{"compound": "Co4RuZr", "space_group": "F-43m, #216", "method": "r²SCAN", "density of electronic states g(E) within roughly 0.4 eV on either side of the Fermi level [states/eV per atom]": 0.993, "spin polarisation of the electronic states near the Fermi level [%]": -54.94, "highest spin moment of any atom [μB]": 1.795}
{"compound": "Ca3In3Zn8", "space_group": "C2/m, #12", "method": "DFT-LDA", "density of electronic states g(E) within roughly 0.4 eV on either side of the Fermi level [states/eV per atom]": 0.389}
{"compound": "CoNi3Cu3", "space_group": "Cm", "method": "GGA-PBEsol", "density of electronic states g(E) within roughly 0.4 eV on either side of the Fermi level [states/eV per atom]": 0.993, "spin polarisation of the electronic states near the Fermi level [%]": -51.88, "highest spin moment of any atom [μB]": 1.623}
{"compound": "GaPt4Sr2Zn3", "space_group": "P-4m2, #115", "system": "neutral Ga-on-Zn antisite (Ga_Zn) (4-fold site), 30-atom supercell", "method": "r2SCAN+SOC", "density of electronic states g(E) within roughly 0.4 eV on either side of the Fermi level [states/eV per atom]": 0.340}
{"compound": "Sb3SeZr5", "space_group": "P6_3/mcm, #193", "system": "As substitutional on Sb (As_Sb), 1 out of 12", "method": "MS-PBEl", "density of electronic states g(E) within roughly 0.4 eV on either side of the Fermi level [states/eV per atom]": 0.574}
{"compound": "Ti4AuC2Sb", "space_group": "P-6m2", "method": "r²SCAN", "density of electronic states g(E) within roughly 0.4 eV on either side of the Fermi level [states/eV per atom]": 0.615}
{"compound": "Ti5Si3", "space_group": "P63/mcm", "system": "Nb substituting for Ti (8-fold site), 1 in 20", "method": "GGA-PBEsol", "density of electronic states g(E) within roughly 0.4 eV on either side of the Fermi level [states/eV per atom]": 0.696}
{"compound": "La4SSeTe2", "space_group": "P2/m, #10", "method": "r²SCAN", "density of electronic states g(E) within roughly 0.4 eV on either side of the Fermi level [states/eV per atom]": 0.506, "arithmetic mean of the Voigt and Reuss shear moduli [GPa]": 32.57, "E_Hill [GPa]": 83.80, "Voigt-Reuss-Hill Poisson ratio ν_VRH": 0.286, "aggregate compressional wave velocity VP [km/s]": 4.168, "speed of sound (shear waves, polycrystal) [km/s]": 2.280}